| Compound | Space group | Case | Method | Remark | Result |
|---|---|---|---|---|---|
| (001) Ti4CN surface | P21/c, No. 14 | - | r²SCAN | - | work function φ 2.84 eV |
| Ca2PbSnTe4 | P4/mmm, No. 123 | - | HSE06 | - | calculated smallest direct band-gap energy Eg,dir 0.79 eV |
| KBa2IO6 | Fm-3m, No. 225 | - | AFQMC on cohesion (against r2SCAN) | - | change in cohesive energy on going from DFT to auxiliary-field QMC -0.01 eV per atom |
| Ba2MnTeO6 | Fm-3m, No. 225 | - | the RPA on the spins' coupling (on r2SCAN+U's orbitals) | - | E_AFM − EFM (RPA) -18 meV per magnetic atom |
| Cu2O3 | R-3c, No. 167 | - | r2SCAN+U | - | calculated band-gap energy 0.92 eV |
| ullmannite-type IrSbSe | P213, No. 198 | - | HSE06, with r2SCAN's spin-orbit correction | - | calculated absorber band gap in the cell 1.83 eV |
| NbCrCo | Amm2, No. 38 | - | PBEsol+DMFT at 600 K with a fixed double counting, paramagnetic | - | PM-state E_gap (DMFT) 0.0 eV; mass renormalisation factor within DMFT 1.30; DMFT-calculated electronic heat capacity coefficient per f.u. 12.4 mJ/(mol K²); maximum instantaneous local moment along a single axis (DMFT) 2.15 Bohr magnetons; largest PM-state long-lived site magnetic moment along one axis calculated with DMFT 0.60 Bohr magnetons |
| (210) Cd4ZnS5 surface | I-4, No. 82 | - | r2SCAN+rVV10 | - | E_surf 0.60 J/m² |
| Zr3SiO | Cmcm | - | r²SCAN | - | shear modulus G 93 GPa; Young's modulus of elasticity 234 GPa |
| (101) Pd2SeI2 surface | I41/amd, No. 141 | - | r2SCAN+rVV10 | - | E_surf 0.45 J/m² |
| YMgIn | P-62m, No. 189 | - | HSE06 with spin-orbit coupling | - | calculated band-gap energy 0.00 eV |
| Cs2V5O13 | I4mm, No. 107 | - | r²SCAN | - | largest local moment 0.53 Bohr magnetons; spontaneous magnetization 0.00 T; magnetic energy difference ΔE = E_other − EFM (lowest-energy other order) -12 meV per magnetic atom |
| NiCd3 | P42/mnm, No. 136 | - | r²SCAN | - | magnetization M 0.00 μB per atom |
| orthorhombic TeF6 | - | - | diffusion Monte Carlo on cohesion (with LDA's fixed nodes, against r2SCAN+rVV10) | - | diffusion Monte Carlo correction to the cohesive energy -0.33 eV per atom |
| Li8TaNb7O24 | R3, No. 146 | - | r²SCAN | - | volume 10.6 Å³ per atom |
| ScInTe3 | Cmc21, No. 36 | - | AMSET (on r2SCAN's bands) | - | electron mobility in the cell 63.9 cm² V⁻¹ s⁻¹; hole mobility (μh) of the cell's absorber 108.4 cm² V⁻¹ s⁻¹ |
| Ca3Pd7C2 | R-3m, No. 166 | - | r²SCAN | - | heat of formation -0.30 eV per atom |
| MnVOF5·4H2O | P21 | (001) surface | r2SCAN+U+rVV10 | - | E_surf 0.34 J/m² |
| ScNiH3 | Cmcm, No. 63 | - | r²SCAN | the magnetic order is undecided | largest local moment 0.49 Bohr magnetons; spontaneous magnetization 0.20 T; abs((N_↑ − N_↓)/(N_↑ + N_↓)) at EF 41 %; magnetic energy difference ΔE = E_other − EFM (lowest-energy other order) 2 meV per magnetic atom |
| Ba2V3O9 | P21 | - | r²SCAN | - | magnetization M 0.00 μB per atom |
| Ba2Sc2O5 | Ima2, No. 46 | - | diffusion Monte Carlo on cohesion (with LDA's fixed nodes) | - | DMC cohesive energy 6.11 eV per atom |
| Li5Ni2Fe5O12 | P2/m | - | derived from the RPA on the spins' coupling (on r2SCAN+U's orbitals) | - | ΔE_RPA = E(FM) − E(lowest antiparallel order) 31 meV per magnetic atom |
| SrCa(O2)2 | C2/m, No. 12 | - | HSE06 | - | calculated band-gap energy 4.87 eV |
| Ti3V2Mn3 | Immm, No. 71 | - | r2SCAN+DMFT at 600 K with a fixed double counting, paramagnetic | - | PM-state E_gap (DMFT) 0.0 eV; mass renormalisation factor within DMFT 1.26; DMFT-calculated electronic heat capacity coefficient per f.u. 22.4 mJ/(mol K²); maximum instantaneous local moment along a single axis (DMFT) 1.88 Bohr magnetons; largest PM-state long-lived site magnetic moment along one axis calculated with DMFT 0.23 Bohr magnetons |
| Be2Ge2As3P | C2 | - | AMSET (on r2SCAN's bands) | - | electron mobility in the cell 659.8 cm² V⁻¹ s⁻¹; hole mobility (μh) of the cell's absorber 638.6 cm² V⁻¹ s⁻¹ |
| SrCuZn(PO4)2 | P-1, No. 2 | - | r2SCAN+U+rVV10 | - | volume 11.5 Å³ per atom |
| Hf5TiC6 | C2/m, No. 12 | - | r²SCAN | - | magnetization M 0.00 μB per atom |
| α-TeO2 | P41212 | - | diffusion Monte Carlo on cohesion (with LDA's fixed nodes, against r2SCAN) | - | diffusion Monte Carlo correction to the cohesive energy -0.18 eV per atom |
| LaGaTe2 | R-3m, No. 166 | - | r2SCAN+rVV10 | - | shear modulus G 20 GPa; Young's modulus of elasticity 50 GPa |
| La2Ni4AlSi3 | P4mm, No. 99 | - | r²SCAN | - | heat of formation -0.70 eV per atom |
| SnGeO4 | P-421m, No. 113 | - | r²SCAN | - | shear modulus G 118 GPa; Young's modulus of elasticity 301 GPa |
| Ta2Cu2Be15 | R-3m, No. 166 | - | r²SCAN | - | magnetization M 0.00 μB per atom |